Simulation summary

LC-ωPBE-D3(BJ)/SMD//B3LYP-D4 gives the aqueous cleavage of the Si-O bond of the silicon oxynitride cluster model Si(NH<sub>2</sub>)<sub>3</sub>-OSiH<sub>3</sub> by F⁻ with NH<sub>4</sub>⁺ (3 extra explicit H2O, [preassociated etchant] = 1 M, associative mechanism) (remark: this method missed its lab check) a ΔG(separated reactants → reactant complex) at 25 °C of 32.5 kJ mol⁻¹, a ΔG<sub>TS1</sub> referenced to the separate reactants (Si–O bond making and H transfer, T = 25 °C) of 54.3 kJ mol⁻¹, a ΔG of the first intermediate (adduct) vs. separated reactants at 25 °C of -4.1 kJ mol⁻¹, a G<sub>rel</sub> of the 2nd TS (H transfer, 25 °C, reference: reactants at infinite separation) of 6.9 kJ mol⁻¹, a free energy of intermediate 2 (an adduct) with respect to the isolated reactants at 25 °C of -23.1 kJ mol⁻¹ and a Gibbs energy of the third activated complex (Si-F bond forming) minus the summed Gibbs energies of the individual reactants at 25 °C of 25.2 kJ mol⁻¹.
ωB97M-V/SMD//B3LYP-D4 predicts that the aqueous cleavage of the Si-Sb bond of SiH2(OH)-SbH2 (a cluster model of antimony-doped silicon) by water (helped by NH3) (associative attack at 1 molar etchant, with 3 more water molecules included explicitly) (remark: this method missed its lab check) has a ΔG(separated reactants → reactant complex) at 25 °C of 18.3 kJ mol⁻¹, a ΔG<sub>TS1</sub> referenced to the separate reactants (Si–O bond making and H transfer, T = 25 °C) of 48.8 kJ mol⁻¹, a ΔG of the first intermediate (adduct) vs. separated reactants at 25 °C of 42.4 kJ mol⁻¹, a G(TS2) − G(separated reactants) for the Si–Sb bond-breaking step at 25 °C of 54.7 kJ mol⁻¹, a ΔG of the second intermediate vs. separated reactants (bond broken, new group bound to the center, 25 °C) of -10.0 kJ mol⁻¹ and a relative Gibbs energy of the third transition state (hydrogen transfer, 25 °C, separated reactants = 0) of 17.9 kJ mol⁻¹.
PBE0-D3(BJ)/SMD//B3LYP-D4 gives the aqueous cleavage of the In-O bond of In(OH)2(H2O)-OGa(OH)2(H2O) (a cluster model of an oxide of In, Ga, Zn or Sn, such as IGZO or ITO) by oxalic acid (with 3 extra explicit water molecules and 1 M etchant, route where the new group first attaches to the metal) (remark: this method missed its lab check; includes the metal's uptake of water; the metal may hold too few waters; forms with a further bridge, which can be much lower, were left out) a ΔG(separated reactants → reactant complex) at 25 °C of -67.5 kJ mol⁻¹, a ΔG<sub>TS1</sub> referenced to the separate reactants (In–O bond making and H transfer, T = 25 °C) of -25.3 kJ mol⁻¹, a Gibbs free energy at 25 °C of intermediate Int1 (after the metal binds a new ligand other than water, before bond cleavage) referenced to the infinitely separated reactants of -94.0 kJ mol⁻¹ and a Gibbs energy ΔG of the In–O bond-breaking transition state TS3 at 25 °C referenced to infinitely separated reactants of -55.2 kJ mol⁻¹.
DLPNO-CCSD(T)/CBS//B3LYP-D4 plus ωB97M-V/SMD solvation predicts that Ge–Si oxidation by H<sub>2</sub>O<sub>2</sub>(aq) in SiGe modeled as the GeH<sub>2</sub>F-SiH<sub>3</sub> cluster (stepwise oxidation mechanism, 3 additional explicit waters, etchant concentration 1 mol/L) (remark: this method missed its lab check) has a ΔG(separated reactants → reactant complex) at 25 °C of 28.9 kJ mol⁻¹, an intermediate Gibbs free energy w.r.t. reactants at infinite separation (unbroken bond, 25 °C) of 85.2 kJ mol⁻¹, a Gibbs energy of the second transition state relative to the separated reactants (Ge-O forms, Ge-Si breaks and O-O breaks, 25 °C) of 116.2 kJ/mol and a Gibbs energy ΔG of the post-reactive complex relative to the reactants at infinite separation (25 °C) of -425.6 kJ mol⁻¹.